How well do first-principles methods describe CaCu (Pnma)?

Density
- calculated, r2SCAN+rVV10: 3.71 g/cm³
- calculated, r²SCAN: 3.65 g/cm³
- expt.: 3.52 g/cm³ (α, X-ray diffraction)